First-principles data

compound	functional	remark	length of the breaking Ir-F bond in the transition state [Å]	forming F-B bond distance at the TS [Å]	magnitude of the imaginary vibrational wavenumber at the saddle point, slab kept rigid [1/cm]	net atomic Bader charges summed over the adsorbate in the transition state [e]	ZPE difference between transition state and initial state [eV]
IrF6* + BH2* → IrF5* + BH2F* on Ir(211)	rev-vdW-DF2	DFT didn't follow the whole path; further bonds break past the saddle	1.95	2.39	44	-0.98	-0.03